First-principles data

The reaction O-H* + Hf(NMe2)4 → O-Hf(NMe2)3* + HNMe2 (Hf(NMe2)4 = tetrakis(dimethylamido)hafnium) at a full inhibitor layer of bis(dimethylamino)dimethylsilane (bound by SiMe2(NMe2)2 + H* → SiC4H12N* + C2H7N; 2.8 per nm²), less one molecule per cell, on OH-covered wurtzite CoO(0001) (5.7 bridging OH/nm²) as a model for the native oxide on Co (supercell area 1.40 nm², p<sub>gas</sub> = 10 Pa) was studied in transition-state theory on HSE06-D3(BJ)//r²SCAN+rVV10 (remark: not checked against measurements; from a constrained structure, not a true saddle; with estimated vibrations), where its activation energy for reaction out of the adsorbed state from the Arrhenius equation at 250 °C equals 0.64 eV, its common logarithm of the forward reaction rate coefficient (per second, from the adsorbed state) at 250 °C equals 3.7, its base-10 logarithm of the reverse rate coefficient in s⁻¹ at 250 °C equals 12.1 and its lg of the reactive collision probability at the surface at 250 °C equals -8.3.

The reaction RuO4 → RuO3* + O* at a full inhibitor layer of methanethiol (bound by MeSH → CH3S* + ½ H2; 6.2 per nm²) on bare TiN(100) surface (surface cell area 1.78 nm²) was studied in rev-vdW-DF2//r²SCAN+rVV10 (remark: not checked against measurements; includes a rearrangement of the surface), where its reaction energy before product desorption, relative to the separated reactants equals -4.08 eV.

Within transition-state theory on optB88-vdW//r²SCAN+rVV10, the reaction RuO4 → RuO4* (between the inhibitors) at a full inhibitor layer of octylphosphonic acid (bound by OctPO3H2 → PC8H18O3* + ½ H2; 5.4 per nm²), less one molecule per cell, on clean (111) facet of Cu (supercell area 1.48 nm², p<sub>gas</sub> = 10 Pa) (remark: not checked against measurements; from a constrained structure, not a true saddle; the inhibitors move aside, over an unknown barrier; the reference layer relaxed to a lower form; the top may be a constrained point on the way into the layer; with estimated vibrations) is found to have a log10 of the net turnover frequency in s⁻¹ at 150 °C, neglecting competing reactions of 0.8, a log10 of the net turnover frequency in s⁻¹ at 250 °C, neglecting competing reactions of 0.8 and a log10 of the net turnover frequency in s⁻¹ at 350 °C, neglecting competing reactions of 0.6.

The reaction HfCp(NMe2)3 → Hf(C5H5)(NMe2)2* + NMe2* (HfCp(NMe2)3 = (cyclopentadienyl)tris(dimethylamido)hafnium) at a full inhibitor layer of (dimethylamino)dimethyl(octyl)silane (bound by SiMe2(nOct)(NMe2) → SiC12H28N* + ½ H2; 1.9 per nm²), less one molecule per cell, on clean (0001) facet of Ru (surface cell area 1.57 nm²) was studied in rev-vdW-DF2//r²SCAN+rVV10 (remark: not checked against measurements; the inhibitors move aside, over an unknown barrier; the reference layer relaxed to a lower form), where its saddle-point energy relative to the isolated reactants equals 0.74 eV, its activation barrier from the adsorbed state equals 1.86 eV, its ΔE<sub>TS</sub> = E<sub>TS</sub>(with inhibitor) − E<sub>TS</sub>(without inhibitor), best site on each surface equals 2.51 eV and its reaction energy before product desorption, relative to the separated reactants equals 0.17 eV.

(cyclopentadienyl)tris(dimethylamido)hafnium adsorbed on HfO<sub>2</sub> (amorphous, bare surface) (supercell area 1.19 nm², p<sub>gas</sub> = 10 Pa) was studied in transition-state theory on optB88-vdW//r²SCAN+rVV10 (remark: not checked against measurements; crowded by its periodic images; one patch of a glass that a learned potential made), where its log10 of the equilibrium fractional coverage by the intact molecule at 250 °C, ignoring reactions equals 0.0.

A full inhibitor layer of 1,2-ethanedithiol (bound by ethanedithiol → C2H5S2* + ½ H2) on clean (110) facet of W (surface cell area 1.48 nm², 3.4 molecules nm⁻²) was studied in optB88-vdW//r²SCAN+rVV10 (remark: r2SCAN+rVV10 missed its lab check on layers' densities and losses; a denser layer of further products may form), where its mean ΔE<sub>r</sub> per molecule equals -3.05 eV.

The reaction O-[C3H9Si]* + Cu(dmap)2 → O-Cu(dmap)* + [C3H9Si]dmap (Cu(dmap)2 = bis(1-dimethylamino-2-propoxo)copper) at a full inhibitor layer of (dimethylamino)trimethylsilane (bound by SiMe3(NMe2) + H* → SiC3H9* + C2H7N; 2.8 per nm²) on amorphous SiO2 with 4.1 OH per nm² (1.45 nm² cell) was studied in HSE06-D3(BJ)//r²SCAN+rVV10 (remark: not checked against measurements; an unconfirmed saddle; crowded by its periodic images; one patch of a glass that a learned potential made; the slab has a lower form), where its activation barrier from the adsorbed state equals 2.51 eV.

Within optB88-vdW//r²SCAN+rVV10, the reaction [C6H5N]H* + MoO2(acac)2 → [C6H5N]MoO2(acac)* + Hacac (MoO2(acac)2 = bis(acetylacetonato)dioxomolybdenum) at a full inhibitor layer of aniline (bound by aniline + OH* → C6H6N* + H2O; 4.5 per nm²) on amorphous Al2O3 with 7.2 OH per nm² (1.11 nm² cell) (remark: not checked against measurements; crowded by its periodic images; from a constrained structure, not a true saddle; one patch of a glass that a learned potential made; the slab has a lower form) is found to have an activation barrier from the adsorbed state of 4.77 eV.